crystal, space group, system, functional, result
HfTaNbC3, "Imm2, no. 44", "(010)-oriented surface, 4.5 Å slab", r2SCAN+D3(BJ), density of states within about 0.2 eV of the Fermi level 0.370 states/eV per atom
VSnS4, "C2/m, no. 12", "sheet, 1-layer", r2SCAN+D3(BJ), net magnetic moment 0.17 μB/atom
Mn3FePt5Ni7, P2, -, PET-OMat-S (machine-learned potential), bulk modulus 172 GPa
MnFePdSi, -, "(110) film, about 8 Å thick, with Co for the outermost Fe", PBEsol, work function 4.77 eV